First-principles data

low-density amorphous structure of InGaZnO₄ at 5.53 grams per cubic centimetre, Zn atom (with a share of the trapped electrons; neighbours O at 2.01, 2.05 and 2.14 Å; nearest metal Ga at 2.42 Å; 3.24 Å from the defect) at interstitial H (charge -1; as a hydroxyl; nearest metals Zn at 2.4 Å, Zn at 2.6 Å, In at 2.8 Å, Zn at 3.2 Å and In at 3.3 Å)
functional: r2SCAN
remark: a learned potential made the glass; metals trap two of the electrons, and in HSE06 such forms are almost never as stable as charge +1
sphere-projected s population difference for the same atom (defective minus defect-free): 0.08